DFT results

a mean-field microkinetic model on optB88-vdW//rev-vdW-DF2 (worse than guessing on published processes) gives thermal ALD of IrAl on Al/Ir-terminated IrAl(110) from Ir(C2H4)2Cp, then AlH(CH3)2 (doses: 10 Pa for 2 s then 100 Pa for 10 s, with 5 s purges) (remark: this model missed its lab check; the model has no sink for the precursor's carbon, so any that stays limits growth; the cycles deposit an excess of the co-reactant's metal, with solid C favoured; the co-reactant alone keeps depositing its own metal) a net Al growth per cycle (400 °C) of 89 atoms/nm² and a net Ir growth per cycle (400 °C) of 0.00 atoms/nm².